DFT results

tetragonal ordered Sr₀.₅Ca₀.₅Si₂ [I-4m2, No. 119], (100) facet, 8.6 Å film by HSE -> work function Φ 3.22 eV
monoclinic Hf₂PdSi₂ [C2/m, No. 12], (100) facet, 13.4 Å film by r²SCAN -> work function Φ 4.14 eV
tetragonal NiPt₂ [I4/mmm, No. 139], (001) facet, 16.5 Å film by HSEsol (remark: doubtful) -> work function Φ 5.76 eV
Zr3Se4, (001) film, about 12 Å thick, with S for the outermost Se by GGA-PBEsol -> work function Φ 4.76 eV
MgRuGa [Amm2], (100) surface, 14.7 Å film by r²SCAN -> work function Φ 4.17 eV
Ta2WMn [Pmma], (001) surface, 8.8 Å film by r²SCAN -> work function Φ 4.90 eV
trigonal HfNSc [P3m1, No. 156], (11-20) facet, 6.4 Å film by HSE -> work function Φ 3.21 eV
trigonal PdRh [P3m1, No. 156], (11-20) facet, 5.4 Å film by rev-vdW-DF2 -> work function Φ 5.19 eV
rhombohedral La₃NZn [R-3c, No. 167], (11-20) facet, 14.1 Å film by GGA-PBEsol -> work function Φ 2.29 eV
tetragonal Si₃VW₄ [I4/mcm, No. 140], (101) facet, 4.3 Å film by GGA-PBEsol -> work function Φ 4.57 eV
Sc5Rh6Ga [Immm], (001) surface, 13.3 Å film by r²SCAN+SOC -> work function Φ 4.04 eV
tetragonal MnNi₃ [I4/mmm, No. 139], (100) facet, 8.8 Å film by r²SCAN -> work function Φ 4.51 eV
Rh2Pd3, (0001) film, about 11 Å thick ({111} on the underlying cubic axes), with Co for the outermost Rh by r²SCAN -> work function Φ 4.99 eV
MgIn8 [I4/mmm], (001) surface, 9.8 Å film by r²SCAN -> work function Φ 3.97 eV
ScRhAs [P-62m], (10-10) surface, 17.0 Å film by HSE -> work function Φ 3.54 eV
monoclinic MgN₆Ti₅ [C2/m, No. 12], (010) facet, 13.4 Å film by r²SCAN -> work function Φ 3.20 eV
orthorhombic Co₂Mg₃Y₂ [Cmmm, No. 65], (100) facet, 7.4 Å film by GGA-PBEsol -> work function Φ 3.41 eV
monoclinic MoS₃TaTe [P2/m, No. 10], 2D sheet, 2 layers by HSE -> work function Φ 6.00 eV
monoclinic Ge₂NiPd [P2₁/m, No. 11], (010) facet, 5.3 Å film by HISS -> work function Φ 4.52 eV
tetragonal IrPt [P4/nmm, No. 129], (100) facet, 9.6 Å film by vdW-DF3-opt2 -> work function Φ 5.35 eV
hexagonal B₃Ir [P6₃/mmc, No. 194], (11-20) facet, 7.3 Å film by r²SCAN+SOC -> work function Φ 5.35 eV
Fe3Ni2 [Pmna], (001) surface, 11.3 Å film by HSE -> work function Φ 4.42 eV
tetragonal Pd₂Pt₃ [I4/mmm, No. 139], (110) facet, 5.8 Å film by HSE -> work function Φ 5.50 eV
CrPPd, (10-10) surface slab, about 11 Å thick, with Mo for the outermost Cr by r²SCAN (remark: doubtful) -> work function Φ 4.41 eV
hexagonal AsHf₂NiP [P6₃/mmc, No. 194], (10-10) facet, 6.5 Å film by r²SCAN+rVV10 -> work function Φ 4.03 eV
tetragonal AlCu₂Y₃ [P4/mmm, No. 123], (110) facet, 9.7 Å film by GGA-PBEsol -> work function Φ 3.36 eV
Ag7Al3 [P-1], (100) surface, 7.8 Å film by GGA-PBEsol -> work function Φ 4.40 eV
tetragonal CrHf₂In [P4/mmm, No. 123], (110) facet, 9.2 Å film by TASK (remark: doubtful: the cells may be in different spin or electronic states, so their differences needn't come from the stated change) -> work function Φ 4.28 eV
Zr2AlSi2, (100) film, about 8 Å thick (on the ordered crystal's own axes), with Sn for the outermost Al by PBEsol+D3(BJ)-ATM -> work function Φ 4.26 eV
rhombohedral CGaNb₂ [R-3m, No. 166], (11-20) facet, 9.4 Å film by HSE -> work function Φ 3.57 eV
Fe3Al [I4/mmm], (100) surface, 8.0 Å film by HSE (remark: doubtful: the run may have ended in a false, metastable or unconverged electronic or spin state) -> work function Φ 4.71 eV
cubic CoPtZn₂ [Fm-3m, No. 225], (110) facet, 8.3 Å film by HSE03 -> work function Φ 4.58 eV